Relaxed structures from a DFT study of interstitial Cl in amorphous Ga-Zn oxide (Ga:Zn = 1:2)

They can include metastable forms and reference structures, such as a clean host or a free molecule. Learned potentials proposed many of the starting structures, and made any amorphous part.

A periodic cell (ClGa24O84Zn48, charge -1), relaxed in r2SCAN:
157
Lattice="12.67 0 0 0 12.67 0 0 0 12.67" pbc="T T T"
Ga 0.541 9.073 0.155
O 8.762 10.01 0.192
Zn 3.402 10.606 0.194
O 6.882 7.855 0.508
Zn 5.876 0.44 0.614
O 11.861 10.307 0.597
O 4.071 12.332 0.826
Zn 8.853 3.706 0.895
O 4.011 7.646 0.863
Zn 3.915 5.794 1.077
Zn 7.11 6.047 1.086
Zn 10.265 9.268 1.096
Zn 7.042 9.863 1.062
Ga 10.235 0.673 1.238
O 12.091 0.862 1.167
Zn 0.912 6.19 1.236
Ga 10.341 6.196 1.153
O 9.023 2 1.674
O 0.919 8.153 1.781
O 8.821 5.522 1.993
Zn 12.186 11.664 1.998
O 3.122 10.115 2.092
O 2.408 5.347 2.16
O 11.848 5.803 2.176
Zn 4.647 8.622 2.335
O 6.182 1.044 2.437
Zn 4.512 11.47 2.546
O 10.347 8.061 2.621
O 10.297 12.049 2.56
Cl 5.607 5.465 2.726
O 5.979 10.086 2.65
Ga 7.75 1.734 3.038
Ga 1.986 9.04 3.058
O 0.803 11.208 3.309
Zn 12.096 7.581 3.373
Ga 2.758 4.575 3.713
Zn 12.04 4.555 3.656
Zn 8.625 4.738 3.674
Zn 4.902 1.658 3.793
O 7.394 3.291 3.914
O 3.504 8.282 3.879
Zn 2 12.509 3.933
O 3.605 3.001 4.039
O 3.876 12.563 3.977
Zn 9.241 8.178 4.11
O 8.596 0.838 4.382
O 10.385 3.905 4.436
O 1.042 4.002 4.434
O 0.68 8.723 4.393
Zn 6.813 9.999 4.448
Ga 9.885 12 4.376
O 7.446 8.167 4.669
Ga 0.098 10.42 4.873
O 10.985 10.473 4.881
O 12.013 6.269 5.039
O 8.528 10.829 5.023
Zn 10.11 2.156 5.19
O 1.298 0.923 5.321
Zn 2.16 2.569 5.333
O 2.974 5.652 5.271
Ga 3.705 7.419 5.431
O 10.871 0.468 5.54
O 8.262 5.539 5.465
O 5.646 1.182 5.734
Zn 7.399 3.742 5.809
Zn 10.226 5.397 5.766
Zn 1.034 5.504 5.771
Zn 4.528 12.114 5.757
O 5.345 6.73 5.899
O 5.716 10.652 5.914
Ga 7.149 6.986 6.04
O 9.947 8.124 5.958
Zn 7.597 0.909 6.071
O 1.198 10.972 6.242
Ga 9.591 9.92 6.282
Zn 11.716 7.574 6.496
Zn 4.594 5.093 6.633
O 8.785 2.58 6.692
O 2.761 8.063 6.837
Ga 1.571 0.034 6.903
O 5.882 3.701 6.936
O 3.119 2.843 7.016
Ga 4.786 2.065 7.143
O 3.406 0.004 7.265
Zn 11.256 12.542 7.3
Zn 1.725 9.539 7.424
Ga 6.72 10.847 7.418
O 7.809 12.378 7.525
O 10.68 5.904 7.554
O 8.092 9.597 7.57
O 10.63 10.707 7.643
O 0.952 5.283 7.69
O 0.036 8.507 7.8
O 7.404 6.71 7.889
O 0.288 0.345 8.162
Zn 2.302 6.829 8.195
Ga 9.727 2.722 8.307
O 11.503 3.204 8.314
O 3.765 5.512 8.283
Zn 2.441 3.966 8.363
Ga 11.976 4.961 8.491
Zn 9.245 6.676 8.553
O 5.665 1.821 8.748
Ga 11.524 9.533 8.747
O 10.16 0.945 8.772
Zn 6.739 3.472 8.763
O 5.679 11.02 8.892
Zn 3.823 11.616 8.873
O 2.384 10.309 9.115
Ga 8.645 12.639 9.131
Ga 8.625 9.486 9.325
O 8.579 3.603 9.419
O 10.134 8.339 9.364
Zn 12.176 1.492 9.515
Ga 6.636 6.429 9.589
O 5.883 4.691 9.969
O 2.493 7.129 10.11
O 9.139 11.1 10.098
O 2.394 4.359 10.189
Ga 3.963 5.574 10.203
O 11.867 5.676 10.172
Ga 5.736 0.866 10.306
O 12.059 10.154 10.329
Zn 1.122 11.122 10.336
O 8.342 6.444 10.381
O 5.136 7.098 10.355
O 7.525 0.422 10.513
Zn 2.93 8.942 10.522
O 7.307 8.999 10.452
O 4.135 12.637 10.494
Zn 5.944 10.43 10.698
Zn 1.074 6.171 10.933
Zn 11.118 7.425 10.918
Zn 8.729 4.673 11.053
O 0.207 12.622 11.091
O 12.087 2.474 11.159
O 4.446 9.648 11.528
Zn 11.322 11.445 11.568
Zn 11.876 4.271 11.672
Zn 5.737 3.76 11.802
Zn 8.296 8.033 11.83
Ga 8.381 11.605 11.808
O 5.434 1.847 11.912
O 0.071 7.585 11.926
O 1.807 10.022 11.919
Zn 2.368 3.746 12.036
Zn 3.473 0.863 12.06
O 4.098 4.808 12.103
Zn 5.205 7.917 12.083
Ga 0.329 1.348 12.293
O 9.877 12.582 12.279
O 10.188 4.697 12.508
O 0.868 4.933 12.457
O 6.644 11.461 12.46
O 2.038 1.946 12.572
O 7.37 4.461 12.56
O 10.046 7.538 12.585

A periodic cell (ClGa24O84Zn48, charge -1), relaxed in HSE06:
157
Lattice="12.67 0 0 0 12.67 0 0 0 12.67" pbc="T T T"
Ga 0.539 9.065 0.15
O 8.77 10.002 0.194
Zn 3.403 10.582 0.203
O 6.892 7.846 0.509
Zn 5.879 0.434 0.616
O 11.868 10.297 0.604
O 4.077 12.313 0.826
Zn 8.848 3.696 0.881
O 4.042 7.633 0.882
Zn 3.923 5.785 1.092
Zn 7.122 6.041 1.096
Ga 10.343 6.162 1.132
Zn 10.27 9.254 1.098
Zn 7.045 9.86 1.059
Ga 10.231 0.678 1.238
O 12.081 0.878 1.154
Zn 0.91 6.162 1.247
O 9.02 1.998 1.677
O 0.928 8.127 1.759
O 8.832 5.504 1.988
Zn 12.182 11.68 1.986
O 3.118 10.095 2.103
O 2.411 5.326 2.16
O 11.838 5.799 2.174
O 6.187 1.054 2.435
Zn 4.671 8.609 2.355
O 10.342 8.082 2.641
Zn 4.494 11.457 2.553
O 10.297 12.062 2.56
Cl 5.619 5.427 2.724
O 5.983 10.086 2.652
Ga 7.752 1.728 3.041
Ga 2.005 8.985 3.037
O 0.788 11.272 3.308
Zn 12.085 7.588 3.368
Ga 2.75 4.562 3.714
Zn 12.037 4.554 3.659
Zn 8.633 4.731 3.675
Zn 4.896 1.649 3.79
O 7.409 3.283 3.918
O 3.508 8.241 3.873
Zn 1.991 12.558 3.928
O 3.59 2.989 4.028
O 3.87 12.56 3.977
Zn 9.238 8.218 4.128
O 0.684 8.748 4.349
O 8.591 0.828 4.382
O 10.389 3.909 4.443
O 1.039 4.005 4.437
Ga 9.898 11.998 4.374
Zn 6.812 10.006 4.459
O 7.437 8.171 4.673
Ga 0.113 10.441 4.845
O 11.001 10.485 4.897
O 12.018 6.282 5.04
O 8.548 10.815 5.008
Zn 10.095 2.155 5.19
O 1.298 0.939 5.339
O 2.974 5.641 5.266
Zn 2.164 2.579 5.352
Ga 3.701 7.403 5.434
O 10.865 0.472 5.535
O 8.265 5.55 5.46
O 5.641 1.189 5.74
Zn 7.412 3.752 5.808
Zn 10.229 5.407 5.763
Zn 1.034 5.505 5.769
Zn 4.518 12.125 5.762
O 5.342 6.728 5.898
O 5.722 10.673 5.919
Ga 7.144 6.988 6.035
O 9.941 8.142 5.971
Zn 7.595 0.9 6.071
O 1.191 10.972 6.235
Ga 9.594 9.935 6.292
Zn 11.703 7.579 6.505
Zn 4.601 5.093 6.638
O 8.782 2.579 6.693
O 2.742 8.052 6.823
Ga 1.563 0.025 6.902
O 5.895 3.707 6.936
O 3.137 2.845 7.025
Ga 4.803 2.083 7.144
Zn 11.249 12.547 7.296
O 3.388 12.657 7.266
Zn 1.718 9.539 7.418
Ga 6.712 10.849 7.428
O 7.796 12.38 7.535
O 10.679 5.907 7.553
O 8.09 9.612 7.576
O 0.948 5.279 7.688
O 10.618 10.716 7.653
O 0.022 8.526 7.8
O 7.396 6.723 7.884
O 0.281 0.349 8.154
Zn 2.318 6.825 8.2
Ga 9.721 2.72 8.306
O 11.489 3.212 8.309
O 3.774 5.513 8.285
Zn 2.445 3.977 8.362
Ga 11.971 4.962 8.483
Zn 9.238 6.697 8.539
Ga 11.515 9.544 8.75
O 10.145 0.949 8.772
O 5.66 1.827 8.753
Zn 6.735 3.473 8.77
O 5.67 11.007 8.894
Zn 3.819 11.62 8.878
O 2.381 10.305 9.113
Ga 8.634 12.644 9.137
Ga 8.623 9.496 9.325
O 8.578 3.595 9.415
O 10.128 8.35 9.364
Zn 12.17 1.492 9.507
Ga 6.637 6.431 9.585
O 5.889 4.697 9.971
O 2.503 7.126 10.111
O 9.124 11.108 10.098
O 2.418 4.356 10.189
Ga 3.968 5.573 10.208
O 11.87 5.671 10.162
Ga 5.73 0.874 10.309
O 12.047 10.169 10.324
Zn 1.116 11.106 10.347
O 8.342 6.445 10.369
O 5.142 7.09 10.356
O 7.513 0.422 10.511
Zn 2.934 8.947 10.516
O 7.317 9.005 10.456
O 4.135 12.647 10.494
Zn 5.942 10.424 10.699
Zn 1.07 6.184 10.93
Zn 11.108 7.415 10.913
Zn 8.714 4.675 11.044
O 12.105 2.472 11.149
O 0.219 12.619 11.105
O 4.451 9.636 11.534
Zn 11.335 11.452 11.586
Zn 11.88 4.266 11.653
Zn 5.731 3.763 11.809
Zn 8.299 8.035 11.833
Ga 8.389 11.592 11.812
O 5.434 1.845 11.916
O 0.066 7.603 11.894
O 1.808 10.012 11.924
Zn 2.366 3.752 12.034
Zn 3.484 0.863 12.076
O 4.101 4.813 12.108
Zn 5.211 7.91 12.087
Ga 0.336 1.352 12.289
O 9.871 12.578 12.288
O 0.865 4.94 12.445
O 10.19 4.68 12.497
O 6.66 11.459 12.463
O 2.04 1.948 12.57
O 7.372 4.458 12.554
O 10.048 7.519 12.591

A periodic cell (Ga24O84Zn48), relaxed in r2SCAN:
156
Lattice="12.67 0 0 0 12.67 0 0 0 12.67" pbc="T T T"
Ga 0.502 9.068 0.132
O 8.762 10.061 0.208
Zn 3.38 10.548 0.154
O 6.858 7.95 0.427
Zn 5.792 0.426 0.65
O 11.849 10.312 0.593
Zn 8.727 3.75 0.902
O 3.997 12.248 0.861
O 12.081 0.865 1.14
Zn 4.039 5.707 1.105
Zn 10.248 9.303 1.118
Zn 7.038 9.891 1.065
Ga 10.216 0.707 1.231
Zn 6.947 6.14 1.21
Zn 0.85 6.174 1.183
Ga 10.261 6.223 1.155
O 8.998 2.04 1.667
O 0.945 8.131 1.735
O 3.371 9.689 1.911
O 8.708 5.6 1.992
Zn 12.199 11.678 1.987
O 2.455 5.523 2.137
O 11.791 5.809 2.145
O 5.325 6.507 2.164
O 6.147 1.073 2.416
Zn 4.473 11.255 2.531
O 10.323 8.061 2.613
Zn 4.936 8.325 2.619
O 10.319 12.085 2.558
O 6.036 10.025 2.687
Ga 7.707 1.773 3.018
Ga 2.054 8.963 3.014
O 0.911 11.099 3.196
Zn 12.079 7.572 3.354
Zn 11.973 4.557 3.622
Ga 2.71 4.629 3.661
Zn 8.606 4.748 3.653
Zn 4.83 1.617 3.751
O 7.283 3.364 3.821
O 3.576 3.039 3.922
Zn 1.993 12.482 3.888
O 3.874 12.458 3.902
O 3.534 8.346 3.994
Zn 9.213 8.156 4.106
O 1.004 4.021 4.341
O 0.705 8.673 4.346
O 8.556 0.873 4.363
O 10.331 3.912 4.417
Ga 9.9 12.025 4.367
Zn 6.856 10.029 4.47
O 7.409 8.156 4.65
Ga 0.137 10.377 4.801
O 11.027 10.505 4.858
O 11.959 6.263 5.027
O 8.552 10.864 5.04
O 1.302 0.919 5.243
Zn 10.048 2.174 5.192
Zn 2.13 2.587 5.229
O 2.901 5.652 5.253
O 8.223 5.522 5.439
O 10.846 0.505 5.531
Ga 3.661 7.397 5.499
O 5.583 1.155 5.683
Zn 7.321 3.729 5.749
Zn 0.97 5.481 5.746
Zn 4.503 12.073 5.707
Zn 10.178 5.392 5.768
O 5.302 6.638 5.849
O 9.927 8.15 5.942
O 5.704 10.635 5.902
Zn 7.543 0.885 6.044
Ga 7.093 6.949 5.995
O 1.224 10.975 6.175
Ga 9.592 9.936 6.287
Zn 11.683 7.568 6.492
Zn 4.517 5.003 6.585
O 8.707 2.587 6.68
Ga 1.543 0.048 6.845
O 3.069 2.863 6.927
O 5.827 3.634 6.91
O 2.722 8.058 6.891
Ga 4.692 1.988 7.109
O 3.393 0.049 7.231
Zn 11.229 12.56 7.281
Zn 1.668 9.546 7.406
Ga 6.676 10.826 7.423
O 10.636 5.926 7.548
O 7.718 12.39 7.536
O 8.07 9.6 7.584
O 10.609 10.732 7.642
O 0.886 5.256 7.671
O 7.378 6.678 7.834
O 12.649 8.522 7.803
O 0.272 0.375 8.11
O 3.697 5.483 8.231
Zn 2.215 6.789 8.188
Ga 9.645 2.728 8.302
O 11.421 3.209 8.297
Zn 2.381 3.934 8.32
Ga 11.91 4.956 8.485
Zn 9.202 6.714 8.541
O 10.107 0.951 8.749
O 5.532 1.789 8.747
Zn 6.67 3.399 8.72
Ga 11.458 9.539 8.757
Zn 3.786 11.619 8.821
O 5.592 10.917 8.861
O 2.337 10.324 9.098
Ga 8.603 12.638 9.119
O 8.487 3.588 9.431
O 10.057 8.357 9.386
Ga 8.525 9.497 9.357
Zn 12.123 1.504 9.477
Ga 6.588 6.294 9.475
O 5.8 4.617 9.945
Ga 3.898 5.559 10.144
O 2.451 7.083 10.111
O 9.097 11.11 10.099
O 2.374 4.312 10.157
O 11.82 5.668 10.17
O 5.101 7.06 10.185
Ga 5.698 0.899 10.324
Zn 1.064 11.111 10.322
O 8.248 6.453 10.353
O 12.009 10.118 10.352
O 7.477 0.428 10.502
Zn 2.872 8.919 10.459
O 7.22 9.1 10.546
O 4.21 12.473 10.559
Zn 5.771 10.665 10.753
Zn 1.024 6.114 10.92
Zn 11.116 7.439 10.903
O 0.146 12.62 11.042
O 12.057 2.483 11.129
Zn 8.623 4.693 11.068
O 4.404 9.52 11.526
Zn 11.27 11.447 11.566
Zn 11.777 4.26 11.681
Zn 5.618 8.067 11.673
Zn 5.667 3.767 11.8
Zn 8.344 8.063 11.812
Ga 8.348 11.626 11.81
O 5.341 1.85 11.921
O 0.066 7.553 11.926
O 1.777 10.005 11.888
Zn 2.316 3.713 11.998
Zn 3.434 0.774 12.064
O 4.022 4.872 12.098
Ga 0.291 1.341 12.25
O 9.842 12.613 12.275
O 0.81 4.873 12.45
O 2.019 1.902 12.509
O 10.091 4.718 12.509
O 6.599 11.486 12.47
O 7.239 4.535 12.611
O 10.046 7.568 12.573
